Q: What does r2SCAN meta-GGA give for tetragonal PtInSb [No. 129]?
A: The Bader volume averaged over Pt sites is 24.5 Å³, the Bader volume averaged over In sites is 20.1 Å³ and the Bader volume averaged over Sb sites is 23.6 Å³.